DFT results

Tl2Al2SeTe3 (space group P3m1) by vdW-DF => enthalpy of formation -0.3 eV per atom
PbCdSb2 (space group I-42d) by DFT-PBEsol => enthalpy of formation 0.1 eV per atom
La2ZnTiO6 (lanthanum zinc titanate) (space group R-3) by DFT-HSE06 => enthalpy of formation -3.2 eV per atom
MgZn3Se2STe (space group Pm) by PET-MAD-S 1.6 (machine-learned potential) => enthalpy of formation -1.0 eV per atom
AuCuBa2O4 (space group P4/mmm) by mBEEF => enthalpy of formation -1.8 eV per atom
HfTeSe2S2 (space group P-1) by DFT-r2SCAN (remark: doubtful: it includes the strain energy of another functional's geometry) => enthalpy of formation -0.8 eV per atom
ScGaLi2O4 (space group P2/m) by DFT-r2SCAN => enthalpy of formation -2.7 eV per atom
Pd5In (space group P4/mmm) by DFT-PBEsol => enthalpy of formation -0.2 eV per atom
CoTi5 (space group Cmmm) by DFT-r2SCAN => enthalpy of formation -0.1 eV per atom
Al3AgTi2 (space group R-3m) by TM => enthalpy of formation -0.3 eV per atom
YCuSe2 (space group C2/m) by DFT-PBEsol => enthalpy of formation -1.2 eV per atom
TiCdLiNaO4 (space group I-4) by RPA@r²SCAN => enthalpy of formation -2.3 eV per atom
Bi3CdN (space group Pm-3m) by optB88-vdW => enthalpy of formation 0.5 eV per atom
ordered TiPdZnIn0.5Al0.5 (space group P-4m2) by DFT-r2SCAN => enthalpy of formation -0.5 eV per atom
BaCaCdAg (space group Amm2) by WC (remark: doubtful: it includes the strain energy of another functional's geometry) => enthalpy of formation -0.3 eV per atom
SnZnLi2SeTe3 (space group Cm) by optB88-vdW (remark: doubtful: it includes the strain energy of another functional's geometry) => enthalpy of formation -0.6 eV per atom